Computed values

DFT (r2SCAN) run on VFe3B4 in P21/m, No. 11 finished: calculated density = 6.47 g cm⁻³, energy relative to competing phases = 47 meV atom⁻¹, cohesive energy = 5.83 eV/atom, density of states at the Fermi level = 0.42 per eV per atom
DFT (r2SCAN) run on SrHgO2 in R-3m, No. 166 finished: bulk modulus B0 = 63 GPa
r2SCAN+U run on MnTiO4 in P42/m finished: enthalpy of formation = -2.5 eV/atom
r2SCAN+rVV10 run on Cs2GeTeSe2 in C2/m finished: enthalpy of formation = -1.0 eV/atom